HSE06 hybrid DFT run on O vacancy near the interface of SiO₂ on both polar faces of 4H-SiC, in a-SiO₂ 2.6 Å from interface 1, the Si-face 4H-SiC(0001)/a-SiO₂ interface, site bound to 2 Si (remark: one site in one model; a metastable level; the carrier is trapped on other atoms nearby; this method missed its lab check; includes rebonding) finished: vertical level above valence band of 4H-SiC (charge +1 to 0) = 2.14 eV, relaxation energy after the vertical transition (charge +1 to 0) = 2.00 eV, mass-weighted displacement ΔQ between the charge states (+1/0) = 4.5 amu^½ Å
HSE06 hybrid DFT run on O vacancy close to the interface between Al₂O₃ and 4H-SiC(0001), 4.3 Å deep in a-Al₂O₃ on C-face 4H-SiC (0001̄), interface 2, 3 Al neighbours (remark: one site in one model; a metastable level; this method missed its lab check; includes rebonding) finished: vertical level above valence band of 4H-SiC (charge +1 to 0) = 2.77 eV, relaxation energy after the vertical transition (charge +1 to 0) = 1.30 eV, vertical level above valence band of 4H-SiC (charge 0 to +1) = 0.13 eV, relaxation energy after the vertical transition (charge 0 to +1) = 1.34 eV, mass-weighted displacement ΔQ between the charge states (+1/0) = 4.6 amu^½ Å